| formula | symmetry | theory | result |
|---|---|---|---|
| BaSrZn2 | P4/mmm, No. 123 | r2SCAN | absorptive part of the interband relative permittivity at 0.5 eV 68; absorptive part of the interband relative permittivity at 0.75 eV 45; absorptive part of the interband relative permittivity at 1 eV 27; absorptive part of the interband relative permittivity at 1.25 eV 15; absorptive part of the interband relative permittivity at 1.5 eV 11; absorptive part of the interband relative permittivity at 2 eV 11 |
| SiO2 | P6_522, No. 179 | r2SCAN shifted to the HSE06 gap | energy at which direct absorption first reaches 1 per micrometre 9.05 eV; computed absorption onset energy minus bandgap 1.66 eV; energy at which direct absorption first reaches 10 per micrometre 9.51 eV; α_direct at λ = 589 nm 0.00 per μm; η_max of an ideal 0.5 μm thick solar cell (direct transitions only) 0.0 % |
| Sr2ScBi2 | Ibam, No. 72 | r2SCAN+rVV10 | avg. Bader vol. (Sr) 23.2 Å3; avg. Bader vol. (Sc) 15.6 Å3; avg. Bader vol. (Bi) 59.6 Å3 |
| Nb14MoAl | P4/mmm, No. 123 | r2SCAN | σ_abs/V for a small spherical nanoparticle in water at λ = 400–700 nm 13 μm²/μm³; σ_abs/V for a small spherical nanoparticle in water at λ = 700–1350 nm 3.1 μm²/μm³ |